GAM predicts that BaSi₃Sr (#38) (remark: doubtful: it includes the strain energy of another functional's geometry) has a mixing energy relative to Sr₂Si₃ and Ba₂Si₃ in the Cmcm structure of 14.47 meV atom⁻¹.